First-principles data

## ordered Hf0.5Zr0.5 (space group P-6m2)
DFT-PBE results
lowest optical phonon at the zone centre (negative if imaginary): 84.15 cm⁻¹

## AlBGaN3 (space group Cm)
MACE-MPA-0+D3(BJ) (machine-learned potential) results
lowest optical phonon at the zone centre (negative if imaginary): 47.66 cm⁻¹

## MgGeN2 (space group P3m1), +2.25% shear strain between [1-100] and [0001]
DFT-PBEsol results
lowest optical phonon at the zone centre (negative if imaginary): 152.7 cm⁻¹

## In3NPAs (space group P3m1)
revPBE results
lowest optical phonon at the zone centre (negative if imaginary): 42.08 cm⁻¹

## ordered Zr0.25Hf0.5Ti0.25Se2 (space group C222)
MACE-MPA-0 (machine-learned potential) results
lowest optical phonon at the zone centre (negative if imaginary): -83.57 cm⁻¹

## Sb2Se2Te (space group R-3m), ε_biax = +2% in the (0001) plane
PBE+D3(BJ) results
lowest optical phonon at the zone centre (negative if imaginary): 57.14 cm⁻¹

## Ge2TaZr (space group P4/mmm)
MACE-MPA-0 (machine-learned potential) results
lowest optical phonon at the zone centre (negative if imaginary): 58.81 cm⁻¹

## TaWSi2 (space group P4/mmm)
DFT-PBE results
lowest optical phonon at the zone centre (negative if imaginary): -83.69 cm⁻¹

## SSeSn (space group P-3m1), ε_biax = -2.4% in the (0001) plane
PBE+D3(BJ) results
lowest optical phonon at the zone centre (negative if imaginary): 26.36 cm⁻¹

## Al4AsN3 (space group P-43m)
DFT (LDA) results
lowest optical phonon at the zone centre (negative if imaginary): 194.8 cm⁻¹

## Bi3Ga2In (space group P3m1)
PET-OMAD-S (machine-learned potential) results
lowest optical phonon at the zone centre (negative if imaginary): 21.09 cm⁻¹

## B3 OZn, ε_biax = -1.5% in the (110) plane
Tersoff (force field) results
lowest optical phonon at the zone centre (negative if imaginary): 636.1 cm⁻¹

## HfO3SZr (space group Pmm2)
DFT-PBEsol results
lowest optical phonon at the zone centre (negative if imaginary): 67.37 cm⁻¹
mean electronic relative permittivity: 6.098
long-wavelength refractive index (mean over directions): 2.470

## CoO (space group P42/mmc)
DFT-PBEsol results
lowest optical phonon at the zone centre (negative if imaginary): 199.7 cm⁻¹

## Cd3Mg3S4Se2 (space group P3m1)
PET-OMAD-S (machine-learned potential) results
lowest optical phonon at the zone centre (negative if imaginary): 24.67 cm⁻¹

## In2Pb2Se5 (space group P-3m1), lattice parameters set to Pb2Bi2Se5 values
DFT (LDA) results
lowest optical phonon at the zone centre (negative if imaginary): 18.81 cm⁻¹

## rhombohedral perovskite KNbO3, +2% uniaxial deformation along [0001]
DFT-PBE results
lowest optical phonon at the zone centre (negative if imaginary): 162.0 cm⁻¹
mean electronic relative permittivity: 4.971
expt.: unstrained KNbO3 (Amm2): electronic permittivity = 4.69

## CdS3Zn2 (space group P3m1), (0001) in-plane biaxial strain of +2.4%, no out-of-plane cell relaxation
DFT-PBE results
lowest optical phonon at the zone centre (negative if imaginary): 47.44 cm⁻¹
mean electronic relative permittivity: 6.163
long-wavelength refractive index (mean over directions): 2.482

## PtCu3 (space group Pm-3m)
optB88-vdW results
lowest optical phonon at the zone centre (negative if imaginary): 128.8 cm⁻¹

## TiNiSi (space group F-43m), -1.2% biaxial strain in the (110) plane
PET-MAD-S 1.6 (machine-learned potential) results
lowest optical phonon at the zone centre (negative if imaginary): 316.1 cm⁻¹

## Br4CuNa3 (space group P-43m)
PW91 results
lowest optical phonon at the zone centre (negative if imaginary): -34.88 cm⁻¹

## AlAs2In2Sb (space group P3m1)
PET-OMat-S+D3(BJ) (machine-learned potential) results
lowest optical phonon at the zone centre (negative if imaginary): 35.97 cm⁻¹

## Zr2PtAg (space group P4/mmm), on the lattice of Zr2PtCu
PET-OMat-S (machine-learned potential) results
lowest optical phonon at the zone centre (negative if imaginary): 92.19 cm⁻¹

## ordered In0.5Al0.5P0.5Sb0.5 (space group Pmm2), ε_biax = +2% in the (001) plane
DFT-PBE results
lowest optical phonon at the zone centre (negative if imaginary): 66.60 cm⁻¹